wurtzite-type GaN with yttrium substituted on 8.33% of the cation sites, (0001) film at 0% biaxial strain, one quasi-random Ga44Y4N48 cell by DFT-LDA (remark: not checked against measurements) → piezoelectrically stiffened longitudinal sound velocity along the c axis 7.52 km s⁻¹
wurtzite-type GaN with dysprosium substituted on 33.3% of the cation sites, stress-free, one quasi-random Ga32Dy16N48 cell by DFT (r2SCAN) (remark: not checked against measurements) → piezoelectrically stiffened longitudinal sound velocity along the c axis 5.82 km s⁻¹
wurtzite-type AlN with gallium substituted on 16.7% of the cation sites, stress-free, one quasi-random Al40Ga8N48 cell by DFT-LDA → piezoelectrically stiffened longitudinal sound velocity along the c axis 10.29 km s⁻¹
wurtzite GaN with Y on 33.3% of the cation sites, stress-free, one quasi-random Ga32Y16N48 cell by DFT-LDA (remark: not checked against measurements) → piezoelectrically stiffened longitudinal sound velocity along the c axis 6.47 km s⁻¹
wurtzite ZnO with Be on 4.17% of the cation sites, stress-free, one quasi-random Zn46Be2O48 cell by r²SCAN+rVV10 (remark: not checked against measurements) → piezoelectrically stiffened longitudinal sound velocity along the c axis 6.61 km s⁻¹
wurtzite GaN with Gd on 8.33% of the cation sites, (0001) film at -3% biaxial strain, one quasi-random Ga44Gd4N48 cell by DFT-LDA (remark: not checked against measurements) → piezoelectrically stiffened longitudinal sound velocity along the c axis 7.66 km s⁻¹
wurtzite Al0.67Sc0.33N with Mg on 4.17% of the cation sites and Hf on 4.17% of the cation sites, stress-free, one quasi-random Al28Sc16Hf2Mg2N48 cell by DFT (PBEsol) → piezoelectrically stiffened longitudinal sound velocity along the c axis 7.76 km s⁻¹
wurtzite AlN with Ca on 16.7% of the cation sites and Zr on 16.7% of the cation sites, (0001) film at -1% biaxial strain, one quasi-random Al32Ca8Zr8N48 cell by DFT-LDA (remark: not checked against measurements) → piezoelectrically stiffened longitudinal sound velocity along the c axis 8.21 km s⁻¹
wurtzite-type AlN with ytterbium substituted on 4.17% of the cation sites, stress-free, one quasi-random Al46Yb2N48 cell by DFT (PBEsol) → piezoelectrically stiffened longitudinal sound velocity along the c axis 9.90 km s⁻¹
Zr-doped wurtzite Al0.75Sc0.25N with Zr on 6.25% of cation sites and charge-compensating vacancies on 2.08% of cation sites, (0001) film at +3% biaxial strain, one quasi-random Al32Sc12Zr3N48 cell by DFT (PBEsol) (remark: not checked against measurements) → piezoelectrically stiffened longitudinal sound velocity along the c axis 7.55 km s⁻¹
wurtzite-type Al0.83Sc0.17N with lutetium substituted on 8.33% of the cation sites, stress-free, one quasi-random Al36Sc8Lu4N48 cell by r²SCAN+rVV10 → piezoelectrically stiffened longitudinal sound velocity along the c axis 8.47 km s⁻¹
wurtzite-type AlN with lanthanum substituted on 8.33% of the cation sites, (0001) film at +1% biaxial strain, one quasi-random Al44La4N48 cell by DFT (PBEsol) (remark: not checked against measurements) → piezoelectrically stiffened longitudinal sound velocity along the c axis 9.29 km s⁻¹